{"compound": "bare (111)-oriented rhodium surface", "system": "surface Rh atom (bonded to 9 Rh, and to S of the adsorbate; 0.1 Å above the adsorbate-free surface's top heavy atom) beside intact adsorbed COS, adsorbed at an areal density of 1.01/nm²", "method": "RPBE ΔSCF on r2SCAN+rVV10 geometries", "remark": "its lab check passed, but had no case like this; at best metastable, as a reacted form is lower", "Rh 3d5/2 binding energy (referenced to the Fermi level, calibrated to one measured line) [eV]": 307.02, "Rh 3d5/2 BE shift from the substrate signal [eV]": -0.20}